formula, space group, functional, result
TaW5Cr, Fmm2, DFT-PBEsol, density of states within about 0.2 eV of the Fermi level 0.497 states/eV per atom; shear modulus (Hill average) 134.3 GPa; Young's modulus (Hill average) 349.9 GPa; Poisson's ratio (Hill average) 0.303; longitudinal speed of sound in a polycrystal 5.162 km/s; transverse speed of sound in a polycrystal 2.747 km/s
Rb2TlLuCl6, P4/mmm, PET-OMat-S (machine-learned potential), volume 37 Å³/atom